DFT results

crystal & symmetry & method & result & measured \\
\hline
SnCa$_{3}$Te$_{4}$ & P4/mmm & PBEsol, with HSE06's band energies & hole momentum relaxation time 14 fs; c-axis hole mobility (tetragonal, trigonal or hexagonal crystal) 5 cm2/V·s; full-matrix-element hole mobility along the axis where it is largest 380 cm2/V·s; magnitude of the thermoelectric power α for hole doping of 10¹⁸ cm⁻³ within that model 370 uV/K; hole density-of-states effective mass (HSE06 bands) 0.49 m₀; μ$_{e}$ ⊥ c (tetragonal, trigonal or hexagonal) 230 cm2/V·s & - \\
PoO$_{2}$ & Fm$\bar{3}$m & B3LYP & formation enthalpy -0.9 eV atom⁻¹ & formation enthalpy = -60 kcal/mol (298 K) \\
Sc$_{8}$Ni$_{2}$BaO$_{15}$ & Cmc2$_{1}$ & r2SCAN+U, Reuss's bound at 300 K & r2SCAN+U Reuss bulk modulus B$_{R}$ at 300 K 148.6 GPa & - \\
Sc$_{2}$O$_{2}$S & P6$_{3}$/mmc & PBEsol, with HSE06's band energies & acoustic-phonon resistivity share ρ$_{ac}$/ρ for electrons (nearest 5%) 0.00 %; electron momentum relaxation time 32 fs; electron mobility along the highest-mobility axis (full matrix elements) 83 cm2/V·s; absolute value of the Seebeck coefficient S at n = 10¹⁸ cm⁻³ (n-type, same model) 460 uV/K; HSE06 electron DOS effective mass 1.21 m₀; relative contribution of acoustic modes to the resistivity of holes, to the nearest 5% 5 % & - \\